{"compound": "wurtzite magnesium oxide", "space_group": "P63mc", "method": "DFT (r2SCAN)", "electron effective mass [m_0]": 0.36}
{"compound": "Zr2N2ClBr", "system": "vanadium at the zirconium position (site 1 of 2) in a sheet, 1-in-8 replacement", "method": "DFT (PBE)", "remark": "doubtful", "total spin magnetic moment of the cell [μB]": 1}